* ZnPtC6N6 [Fm-3m]: HSE06 calculated band gap 7.06 eV
* C13H8ClNO4 [Cc]: r2SCAN+rVV10 distance to the next valence band 0.00 eV
* ZnSc3 [Immm]: r2SCAN wavelength (dip in reflectance) 410 nm, reflectance (dip in reflectance) 46 %
* RuKCs2OF5 [I4mm]: r2SCAN energy above hull 0.0 meV/atom, cohesive energy 4.11 eV/atom, density 4.57 g/cm³